Calculated properties

Mg-substituted rutile TiO2 (8-f.u. supercell, 1 Mg_Ti, 1 oxygen vacancy), lowest-energy configuration found, (101) film coherently strained to IrO2, space group P1 by PBEsol (remark: not checked against measurements; for one orientation of the dopants; the film keeps a shear from its dopants' order) => in-plane strain ε∥ applied via the basal lattice parameter (> 0 for tension) -2.97 %, in-plane lattice-mismatch strain via c (negative if compressive) 6.09 %